DFT results

Formula; Space group; System; Functional; Mean distance from Ga to its 6 nearest neighbours [Å]; Mean distance from Cu to its 6 nearest neighbours [Å]
Ti4GaCuZn6; P2/c, No. 13; 2/2 superlattice; r2SCAN; 2.523; 2.479